Calculated properties

We ran rev-vdW-DF2 on Pd4InGaAl4 (C2/m, monoclinic) (remark: doubtful: it includes the strain energy of another functional's geometry) and found that its formation energy is -0.60 eV/atom.